Computed values

Crystal, Functional, Remark, Result
N on O's site in amorphous Ga2O3, HSE06, "a learned potential made the glass; not checked against measurements, and a related check on crystals missed; a single hole may be bound too weakly", SD of the (+1/0) CTL over sites 0.51 eV; SD of the (0/-1) CTL over sites 0.21 eV; site-to-site spread (1σ) in the (+1/0) defect level position above Ev 0.53 eV; site-to-site spread (1σ) in the (0/-1) defect level position above Ev 0.23 eV
interstitial O in amorphous In-Zn oxide (In:Zn = 1:1), r²SCAN, "a learned potential made the glass; not checked against measurements, and a related check on crystals missed", SD of the (0/-2) CTL over sites 0.14 eV; site-to-site spread (1σ) in the (0/-2) defect level position above Ev 0.16 eV
"O vacancy with two H inside, in amorphous GaZnO (cation ratio Ga:Zn = 2:1)", r²SCAN, a learned potential made the glass; not checked against measurements; the RPA puts such levels lower in energy, "SD of the (+2/0) CTL over sites 0.22 eV; site-to-site standard deviation of the +2/0 thermodynamic transition level, allowing any energy-lowering hop in each charge state 0.28 eV"
oxygen vacancy in 2:3:1 amorphous In-Ga-Zn oxide (In:Ga:Zn cation ratio), r²SCAN, "a learned potential made the glass; not checked against measurements; the RPA puts such levels lower in energy; some of its traps are shallow in r2SCAN, and may ionise in a larger cell", "SD of the (+2/0) CTL over sites 0.40 eV; site-to-site standard deviation of the +2/0 thermodynamic transition level, allowing any energy-lowering hop in each charge state 0.32 eV; inter-site standard deviation of the ε(+2/0) transition level, same-site charge states 0.35 eV"
oxygen vacancy (V_O) in low-density amorphous InGaZnO4 (ρ = 5.24 g/cm³), r²SCAN, a learned potential made the glass; not checked against measurements; the RPA puts such levels lower in energy, "SD of the (+2/0) CTL over sites 0.32 eV; site-to-site standard deviation of the +2/0 thermodynamic transition level, allowing any energy-lowering hop in each charge state 0.20 eV; inter-site standard deviation of the ε(+2/0) transition level, same-site charge states 0.32 eV"
interstitial O in non-crystalline In-Zn oxide of metal ratio In:Zn = 1:5, HISS, "a learned potential made the glass; not checked against measurements, and a related check on crystals missed", SD of the (0/-2) CTL over sites 0.27 eV; site-to-site spread (1σ) in the (0/-2) defect level position above Ev 0.21 eV
"O_i defect in amorphous In-Ga-Zn oxide, cation ratio In:Ga:Zn = 1:3:6", HSE06, "a learned potential made the glass; not checked against measurements, and a related check on crystals missed", SD of the (0/-2) CTL over sites 0.12 eV; site-to-site spread (1σ) in the (0/-2) defect level position above Ev 0.22 eV
"H_i defect in amorphous In-Ga-Zn oxide, cation ratio In:Ga:Zn = 1:2:1", HSE06 (relaxed in HSE06), a learned potential made the glass; not checked against measurements; the RPA puts such levels lower in energy, standard deviation over sites of the (+1/-1) transition level (only hydride configurations counted for charge -1) 0.25 eV